| Crystal | Case | Theory | Remark | Initial-state Zn 1s binding energy relative to the average for zinc in the defect-free film [eV] | Initial-state Zn 1s core-level shift (CLS) from the same atom's binding energy in the pristine structure [eV] |
|---|---|---|---|---|---|
| amorphous indium-zinc oxide (1:3 In:Zn) | Zn atom (neighbours O at 2.01, 2.04, 2.05 and 2.13 Å; H at 1.76 Å; nearest metal Zn at 2.78 Å; 1.76 Å from the defect) at an O vacancy holding one H (charge +1; as H on metal; the missing O was bonded to 1 In and 3 Zn; nearest metals Zn at 1.8 Å, Zn at 2.0 Å, In at 2.4 Å, Zn at 2.5 Å and Zn at 3.0 Å) | DFT (r2SCAN) | not checked against measurements; a learned potential made the glass; without the cell's charged background, about 0.2 eV higher per unit of positive charge; with the core hole its sign may differ | 0.41 | 0.82 |
| amorphous gallium-zinc oxide (1:2 Ga:Zn) | Zn atom (bonded to 4 O; 3.94 Å from the defect) at an O vacancy (charge +2; the missing O was bonded to 1 Ga and 3 Zn; nearest metals Zn at 2.1 Å, Ga at 2.3 Å, Zn at 2.5 Å, Zn at 2.7 Å and Zn at 2.9 Å) | DFT (r2SCAN) | not checked against measurements; a learned potential made the glass; includes a lasting rearrangement of the glass; without the cell's charged background, about 0.2 eV higher per unit of positive charge; with the core hole its sign may differ | 0.03 | -0.09 |